Calculated properties

[PBEsol] AgCd2AlTe4 [Pmm2], substitutional I on the Te site (I_Te) (next to 1 Ag, 1 Al and 2 Cd), site fraction 1/16: density of states within about 0.4 eV of the Fermi energy = 0.089 states/eV per atom